With PBEsol, we obtain for Sc2Ir4SnGe [P4/mmm] (1 + 1 superlattice) a volume of 15.6 Å³/atom.
With EAM (force field), we obtain for PdAu [Pm-3m] (1 + 1 superlattice) a volume of 16.1 Å³/atom.
With MACE-MPA-0 (machine-learned potential), we obtain for tetragonal Lu<sub>2</sub>NbVCo<sub>8</sub> [P-4m2] (periodic 1/1 multilayer) a volume of 13.7 Å³/atom.
Calculations on orthorhombic Ag<sub>2</sub>SiSSe<sub>2</sub> [Cmc2<sub>1</sub>] with HSE06 yield a volume of 23.7 Å³/atom.